Calculated properties

Crystal  Space group  System  Method  Remark  Result
Zn0.75Cd0.25SnAs2  No. 122  random-alloy phase  r2SCAN+rVV10  -  cell volume per atom 26 Å3/atom
Bi2Cr3O8  No. 186  neutral bismuth monovacancy (V_Bi), site 2b at 1/3 2/3 0, Bi-rich  r2SCAN+U  -  ΔE_f without atomic relaxation 5.06 eV; Δμ_tot -3 μB
SnTa2O6  No. 15  tin antisite on the tantalum site (Sn_Ta)  HSE  further charges may be stable  charge-state transition level (−/0) referenced to the VBM 0.35 eV; charge-state transition level (−/0) under the CBM 2.69 eV
Sc6Se5S  No. 12  -  r²SCAN  -  cell volume per atom 20 Å3/atom
Mn2TaSe6  No. 12  (4 0 -1) surface plane, terminated by Se over MnSe  r2SCAN+rVV10  -  WF 5.3 eV
Ba2La3Si7  No. 189  (11-20) surface plane, terminated by La over 2 Si, 2 Si and Ba2Si  r²SCAN  -  WF 3.0 eV
Rb5InPb8  No. 166  (0001) surface plane, terminated by a half layer of Rb over Pb, from the bulk band edges  r²SCAN  -  valence band maximum below the vacuum level 2.1 eV
BaSr3Ir  No. 4  (1 0 1) surface plane, terminated by a half layer of Sr over Sr and Sr  r2SCAN+rVV10  -  WF 2.6 eV
Sr2Al6O11  No. 58  (0 1 0) surface plane, terminated by O over Al2O2, from the bulk band edges  HSE  -  E_vac − E_CBM 1.5 eV
alpha-quartz silicon(IV) oxide  No. 154  substitutional zirconium impurity at the silicon site next to a substitutional magnesium impurity at the silicon site (Zr_Si–Mg_Si)  r²SCAN  Mg_Si–Zr_Si(0) has rearranged away from the named sites; the host may rearrange around Mg_Si–Zr_Si(0)  metastable charge-state transition level (−/0) referenced to the VBM 2.69 eV
nickel digermanide (NiGe2)  No. 64  (1 0 0) surface plane, terminated by a half layer of Ni over 2 Ge  r²SCAN  -  WF 4.2 eV
β-YPS  -  substitutional phosphorus impurity at the silicon site (P_Si)  DD-RSH-CAM  -  charge-state transition level (−/+) referenced to the VBM 7.11 eV; charge-state transition level (−/+) under the CBM 1.52 eV
SrMgSi2  No. 62  (1 0 0) surface plane, terminated by Mg (out of SrMg) over Si  r²SCAN  -  WF 3.8 eV
CaB3O3(OH)5·H2O  No. 2  (0 0 1) surface plane, terminated by H over H and O3H2, from the bulk band edges  r2SCAN+rVV10  -  valence band maximum below the vacuum level 6.9 eV
TmIrSn  No. 189  vacancy-mediated thulium self-diffusion, path: the easiest that leads in all three directions  r2SCAN on a learned potential's paths  -  migration barrier E_m for 3D percolation 3.02 eV
Pb6B10O21  No. 2  interstitial lead (Pb_i), in the growth that favours it most  r2SCAN with HSE06 band edges  -  defect formation energy at mid-gap 2.61 eV
silver tetrathioarsenate (Ag3AsS4)  No. 121  pair of Ag_As and As_Ag antisite defects, charge: 0  r²SCAN  -  site-exchange energy for two neighboring atoms 2.61 eV
Co2AlSi  No. 225  (1 1 1) surface plane, terminated by a half layer of Co over Si  r²SCAN  -  WF 4.2 eV
CeNiAs  No. 187  (0001) surface plane, terminated by Ce over NiAs and, on the other side, terminated by NiAs over Ce  r²SCAN  -  mean E_surf 1.58 J/m2; average of the principal surface stresses (mean of both faces, tension positive) 1.1 N/m
RbPt2S3  No. 166  substitutional fluorine impurity at the sulfur site (F_S)  r2SCAN with HSE06 band edges  -  300 K emission peak width (FWHM) for capture of a CBM electron by the +1 charge state 0.38 eV
BaBe(PO4)F  No. 9  (0 1 0) surface plane, terminated by O over O, from the bulk band edges  r²SCAN  -  E_vac − E_CBM 0.6 eV
Y0.75Mn0.25CoGe  No. 62  random-alloy phase  r²SCAN  One of its two starts of the spins gave no result, and may have been far lower, so its energies are only upper limits  E_mix 43.4 meV per atom; solid-solution interaction parameter W 0.695 eV per shared site; ρ 6.99 g/cc; departure of the cell volume from Vegard's law (positive if larger) 1.5 %
GdFe0.75Ni0.25O3  No. 62  random-alloy phase  r2SCAN+U  -  ⟨d_NN(Ni–O)⟩ 2.00 Å; ⟨d_NN(Fe–O)⟩ 2.01 Å
Ba2Pd3AgIn4  No. 115  (1 0 0) surface plane, terminated by BaPdAgIn2 over BaPd2In2  r²SCAN  -  WF 3.5 eV